DFT results

GeBi<sub>2</sub>Te<sub>4</sub> (R-3m), sheet, layer number N = 1; LDA; cleavage energy: 0.3 J/m2
ordered Bi<sub>2</sub>Se<sub>0.5</sub>Te<sub>2.5</sub> (Pm), sheet, layer number N = 1; PBE+D3(BJ); cleavage energy: 0.4 J/m2
2H-vanadium ditelluride, sheet, layer count 2; PET-OMat-S (machine-learned potential) (remark: doubtful: it includes the strain energy of another functional's geometry); cleavage energy: 0.0 J/m2
BaSnPCl (R3m), sheet, 4 layers; rev-vdW-DF2; cleavage energy: 0.4 J/m2
rhombohedral Sb2SSeTe (R3m, No. 160), free-standing 2D crystal, 2 layers; PET-MAD-S 1.6+D3(BJ) (machine-learned potential); cleavage energy: 0.4 J/m2
tin(IV) fluoride (I4/mmm), sheet, layer number N = 1; r2SCAN+D3(BJ); cleavage energy: 0.5 J/m2
SiC (P-6m2), sheet, 2 layers; rev-vdW-DF2; cleavage energy: 0.5 J/m2
WMo3Se2Te6 (Pm), sheet, 2 layers; PBE+D3(BJ); cleavage energy: 0.6 J/m2
H<sub>2</sub>NiO<sub>2</sub> (P-3m1), sheet, layer count 2; rev-vdW-DF2; cleavage energy: 0.6 J/m2
CdGeI<sub>4</sub> (Pm), sheet, layer number N = 1; PBE+D3(BJ); cleavage energy: 0.2 J/m2
4H-tin disulfide (P6<sub>3</sub>mc), sheet, layer count 2; PBE+D3(BJ); cleavage energy: 0.3 J/m2
ScHO<sub>2</sub> (Cmc2<sub>1</sub>), sheet, layer number N = 1; r2SCAN+D3(BJ); cleavage energy: 0.9 J/m2